[DFT-PBEsol] Sr2MnTeO6 (No. 12): density = 5.867 g/cm³, mean distance to the nearest neighbour = 2.074 Å, lattice constant a = 9.781 Å, lattice constant b = 5.641 Å, lattice constant c = 5.712 Å, β of the conventional cell = 125.4 °
[DFT-PBE] HfIrSi2 (Pmma): density = 11.04 g/cm³, mean distance to the nearest neighbour = 2.560 Å, lattice constant a = 7.445 Å, lattice constant b = 3.607 Å, lattice constant c = 4.783 Å, mean distance from the Ir site to its 6 nearest neighbours = 2.562 Å
[DFT-r2SCAN] hcp Ni (P63/mmc): density = 9.259 g/cm³, mean distance to the nearest neighbour = 2.442 Å, lattice constant a = 2.442 Å, lattice constant c = 4.076 Å, mean distance from the Ni site to its 12 nearest neighbours = 2.460 Å [experiment: a = 2.5, c = 4.09 Å (hexagonal, condensed from nickel vapour); Ni (Fm-3m): density = 8.8 g/cm³]
[rev-vdW-DF2] Ge5O6 (No. 14): density = 4.864 g/cm³, mean distance to the nearest neighbour = 1.908 Å, lattice constant a = 12.69 Å, lattice constant b = 4.568 Å, lattice constant c = 5.415 Å, β of the conventional cell = 92.62 °
[DFT-PBE] AgCuAl4 (No. 123): density = 4.298 g/cm³, mean distance to the nearest neighbour = 2.542 Å, lattice constant a = 4.105 Å, lattice constant c = 6.404 Å, mean distance from the Ag site to its 10 nearest neighbours = 2.802 Å
[DFT-PBEsol] MgZnO2 (Ima2): density = 4.273 g/cm³, mean distance to the nearest neighbour = 1.967 Å, lattice constant a = 6.440 Å, lattice constant b = 6.420 Å, lattice constant c = 9.149 Å
[DFT-PBE] AgSn2 (No. 166): density = 7.825 g/cm³, mean distance to the nearest neighbour = 3.063 Å, lattice constant a = 3.296 Å, lattice constant c = 23.36 Å, mean distance from the Sn site to its 12 nearest neighbours = 3.299 Å
[rVV10] TiSnS3Se (No. 156): density = 4.174 g/cm³, mean distance to the nearest neighbour = 2.553 Å, lattice constant a = 3.634 Å, lattice constant c = 11.89 Å, mean distance from the Ti site to its 6 nearest neighbours = 2.543 Å
[DFT-r2SCAN] Ta2WC3 (P-3m1): density = 14.78 g/cm³, mean distance to the nearest neighbour = 2.212 Å, lattice constant a = 3.137 Å, lattice constant c = 7.672 Å, mean distance from the W site to its 6 nearest neighbours = 2.199 Å
[DFT-PBEsol] Pb2SSe (No. 166): density = 8.104 g/cm³, mean distance to the nearest neighbour = 2.978 Å, lattice constant a = 4.239 Å, lattice constant c = 20.76 Å, mean distance from the Pb site to its 6 nearest neighbours = 2.997 Å
[DFT-PBEsol] Hf3SiO8 (No. 65): density = 9.652 g/cm³, mean distance to the nearest neighbour = 2.061 Å, lattice constant a = 6.850 Å, lattice constant b = 9.840 Å, lattice constant c = 3.530 Å, mean distance from the Si site to its 8 nearest neighbours = 2.044 Å
[DFT-PBE] SnZn2O3 (No. 36): density = 5.794 g/cm³, mean distance to the nearest neighbour = 2.014 Å, lattice constant a = 3.353 Å, lattice constant b = 19.44 Å, lattice constant c = 5.233 Å, mean distance from the Sn site to its 4 nearest neighbours = 2.386 Å